According to LAK on r2SCAN geometries, an O atom (neighbours Ga at 1.96 Å (which has 4 O), Ga at 1.96 Å (5 O), Ga at 2.01 Å (5 O), Ga at 2.12 Å (4 O); 2.38 Å from the defect) at an O vacancy (charge +1; the missing O was bonded to 2 Ga and 1 Zn; nearest metals Ga at 1.6 Å, Ga at 1.7 Å, Zn at 2.2 Å, Ga at 2.9 Å and Ga at 3.2 Å) in amorphous Ga-Zn oxide (Ga:Zn = 5:1) (remark: a learned potential made the glass; this form is never the stable one in HSE06) has a site-projected s spin magnetisation (PAW sphere) of 0.017 electrons and an on-site p spin magnetisation within the PAW radius of 0.110 electrons.
According to RPBE + defect scattering theory, Cu on the Al site (Cu_Al) in Al3Nb (space group I4/mmm, tetragonal) (Al(4d) site in the D0_22 phase) (remark: not checked against measurements; only the initial slope, as a whole at.% may add far less) has an average residual resistivity per at.% over crystal directions, dilute limit of 64.1 μΩ cm per at.%.
According to LDA, monoclinic (P21/c) ZrO2 with Sr on 3.12% of the cation sites and compensating vacancies on 1.56% of the O sites (clamped to the polar phase's (001) plane at 0% biaxial strain, in its own lowest orientation, one quasi-random Zr31SrO63 cell) (remark: not checked against measurements) has a shortest axis of the pseudocubic unit cell of 5.021 Å, a middle pseudocubic lattice parameter of 5.222 Å and a longest pseudocubic axis of 5.249 Å.
At the scalar-relativistic CCSD(T) level, a free pair of neutral germanium and palladium atoms (lowest electronic state found, unrestricted calculation) (remark: unlike r2SCAN's) shows a N_α − N_β at R = 1.3 Å of 0.00.